Simulation summary

GGA-PBEsol predicts that NaCa₄Be₅Si₅ in P6̄m2 has a crystal density of 2.20 g/cm³ and a DOS at E_F of 0.27 per eV per atom.

r2SCAN+rVV10 gives Ti₂Au₂Cd₉ in I4/mmm a crystal density of 9.71 g/cm³, a decomposition energy ΔE_d (compound minus competing phases) of 14 meV/atom, a cohesion energy of 2.40 eV per atom and a DOS at E_F of 0.33 per eV per atom.

r2SCAN+rVV10 gives Li₂CuP in F4̄3m a crystal density of 3.84 g/cm³ and a cohesion energy of 3.28 eV per atom.

r2SCAN+rVV10 gives cubic rubidium calcium tribromide a crystal density of 3.40 g/cm³, a decomposition energy ΔE_d (compound minus competing phases) of 40 meV/atom and a cohesion energy of 3.68 eV per atom.

GGA-PBEsol gives CsCl-type PdIn a crystal density of 10.73 g/cm³ and a DOS at E_F of 0.34 per eV per atom.

r2SCAN+rVV10 gives Ta3Si2N6 in P-3m1 a crystal density of 9.79 g/cm³, a decomposition energy ΔE_d (compound minus competing phases) of 154 meV/atom, a cohesion energy of 6.99 eV per atom and a DOS at E_F of 0.23 per eV per atom.

r²SCAN predicts that zinc(II) bromide in P3₁21 has a crystal density of 4.07 g/cm³, a decomposition energy ΔE_d (compound minus competing phases) of 31 meV/atom and a cohesion energy of 2.39 eV per atom. Experimentally, ZnBr2 (I41/acd) has a cohesive energy of 162.6 kcal/mol. Experimentally, ZnBr2 (orthorhombic) has a density of 4.2 g/cm³.

r²SCAN gives Sc2Zr2N2S3 in R-3m a crystal density of 4.55 g/cm³, a decomposition energy ΔE_d (compound minus competing phases) of 54 meV/atom, a cohesion energy of 6.24 eV per atom and a DOS at E_F of 0.22 per eV per atom.

r2SCAN+rVV10 gives Hg₃SiS₂F₆ in P3̄m1 a crystal density of 6.59 g/cm³, a decomposition energy ΔE_d (compound minus competing phases) of 53 meV/atom and a cohesion energy of 3.53 eV per atom. Experiment gives Hg3SiS2F6 (β, hexagonal) a density of 6.73 g/cm³ (experimental density).

r²SCAN predicts that MgAu₂ in Cmcm has a crystal density of 13.31 g/cm³, a decomposition energy ΔE_d (compound minus competing phases) of 4 meV/atom, a cohesion energy of 3.33 eV per atom and a DOS at E_F of 0.26 per eV per atom.

rev-vdW-DF2 gives cubic perovskite barium lithium hydride a crystal density of 3.89 g/cm³ and a decomposition energy ΔE_d (compound minus competing phases) of -61 meV/atom. In experiments on it, the density is 3.756 g/cm³ (perovskite, X-ray powder diffraction).

r2SCAN+rVV10 gives TlSrPS₄ in Pnma a crystal density of 4.22 g/cm³, a decomposition energy ΔE_d (compound minus competing phases) of 10 meV/atom and a cohesion energy of 3.97 eV per atom.